First-principles data

## ordered CuS₀.₅Se₀.₅ (P3m1, #156), -0.75% biaxial strain in the (0001) plane
DFT (PBEsol) results
lattice strain Δd/d0 of the (0001) planes: 0.452 %

## ordered Ta₀.₅Nb₀.₅P (Pmm2, #25), -0.5% uniaxial strain along [100]
DFT (PBEsol) results
density of states within about 0.2 eV of the Fermi energy: 0.175 states/eV per atom
energy relative to the unstrained structure: 0.306 meV/atom
applied uniaxial stress (σ > 0 for tension): -1.119 GPa

## beta-Si₃N₄
DFT (PBEsol) results
elastic stiffness coefficient c33: 532.0 GPa
elastic stiffness coefficient c44: 96.68 GPa
Poisson's ratio from the Hill-averaged bulk and shear moduli: 0.291
empirical-model Hv: 17.80 GPa
aggregate compressional wave velocity VP: 11.21 km/s
aggregate shear-wave velocity VS: 6.089 km/s
measured: C33 600 GPa (β, whiskers), C44 117 GPa (β, gas-pressure sintered polycrystal, single-crystal constants derived from X-ray elastic constants via Kröner model, X-ray diffraction), Poisson's ratio 0.28 (ceramic, hot-pressed, 97% Si3N4 with additives), Knoop hardness 1600 kgf/mm² (β), longitudinal speed of sound 10600 m/s, or 10.6 km/s (β, ceramic, sintered, acicular grains in fine-grained matrix); Si3N4 (phase not stated): transverse speed of sound 6.3 km/s

## Rh₂EuSiP (I4/mmm, #139)
PBE+U results
cell volume per atom: 17.4 Å³/atom